First-principles data

rVV10 run on C₁₇H₂₂B₁₀ (P1̄, #2), 1 GPa (remark: doubtful) finished: harmonic mean of the directional hole effective masses = 3.335 m_e
vdW-DF-C09 run on TaFeIrNi (Pmmm, #47) (remark: doubtful: it includes the strain energy of another functional's geometry) finished: formation enthalpy = -0.41 eV atom⁻¹